When the (0 0 1) surface of CaGeO₃ wollastonite [P1̄] (O-terminated, with Ca and GeO beneath) is calculated with r2SCAN, the computed gap at face is 3.94 eV.
We ran r2SCAN on the (001) surface of scheelite-type YVO4 [I41/a] (ending in 2 O over YV) and found that its computed gap at face is 3.18 eV.
We ran r²SCAN+U+rVV10 on the (0 0 1) surface of VTa₂F₁₂ [P1̄] (F-terminated, with F, F and Ta beneath) and found that its computed gap at face is 2.05 eV.
We ran r2SCAN on the (20-1) surface of CsTh2(PO4)3 [C2/c] (ending in O over O and O) and found that its computed gap at face is 4.95 eV.
We ran r²SCAN+rVV10 on the (0 1 1) surface of CrH₁₆C₈O₂Br₂ [P1̄] (H-terminated, with 2 H, C, HC (out of H₂C), HC, half a plane of H, C, H, O, H (out of H₂C) and Br beneath) and found that its computed gap at face is 1.39 eV.
When the (11-20) surface of Na2Ta4O11 [R-3c] (ending in 2 O (out of TaO2) over half a plane of O, 2 Ta, 2 O, Ta (out of TaO2) and 2 O) is calculated with r2SCAN, the computed gap at face is 3.29 eV.
When the (1 0 0) surface of ZnCaO₂ [Pna2₁] (CaO-terminated, with Zn beneath) is calculated with r2SCAN, the computed gap at face is 2.58 eV.
When the (1 0 0) surface of Ga₂Ca₃As₄ [Pnnm] (terminated by half a plane of Ca, with Ga beneath) is calculated with r2SCAN, the computed gap at face is 0.59 eV.
When the (1 0 0) surface of RuSbTe [P2₁] (SbTe-terminated, with 2 Ru beneath) is calculated with r2SCAN, the computed gap at face is 0.07 eV.
When the (1 0 0) surface of trirutile CoSb₂O₆ (terminated by 3 O, with CoSb₂ beneath) is calculated with r²SCAN+U, the computed gap at face is 0.98 eV.
When the (101̄4) surface of ZnMgO₂ [R3̄m] (ZnMgO2-terminated, with ZnMgO2 beneath) is calculated with r2SCAN, the computed gap at face is 3.09 eV.
We ran r²SCAN+rVV10 on the (10-1) surface of Sr3Ge2As4 [P21/c] (ending in Ge over GeAs) and found that its computed gap at face is 1.05 eV.